formula, system, functional, remark, result
"slab model of the orthorhombic Pca21 Hf0.5Zr0.5O2 (001) surface (free-standing, 6 cation layers)", "polar along c, Hf and Zr ordered in alternate layers, positive face with 3 adsorbed H2O minus 1 H⁺, negative face with 3 adsorbed H2O plus 1 H⁺, all per 26 Å²", r2SCAN+rVV10, not checked against measurements, "projection of the mid-slab polar displacement onto its bulk direction, normalized by the bulk magnitude 108 %; abs. IP polar displacement, cations vs. anions, film center 0.005 Å; polar shift of the cation sublattice against the anion sublattice at the slab center, toward the positive face 0.313 Å"
"slab model of the orthorhombic Pca21 HfO2 (010) surface (free-standing, 6 cation layers)", "unpassivated film, in-plane lattice biaxially strained by -3%, c is the polar axis", r2SCAN+rVV10, not checked against measurements, "projection of the mid-slab polar displacement onto its bulk direction, normalized by the bulk magnitude 88 %; abs. IP polar displacement, cations vs. anions, film center 0.282 Å; magnitude of the out-of-plane cation–anion polar displacement at the film center 0.000 Å"
"slab model of the orthorhombic Pca21 ZrO2 (111) surface (free-standing, 5 cation layers)", "polar axis ∥ c, double-sided H2O adsorption at 5 per 46 Å² per face", r2SCAN+rVV10, not checked against measurements, "projection of the mid-slab polar displacement onto its bulk direction, normalized by the bulk magnitude 70 %; abs. IP polar displacement, cations vs. anions, film center 0.205 Å; polar shift of the cation sublattice against the anion sublattice at the slab center, toward the positive face 0.062 Å"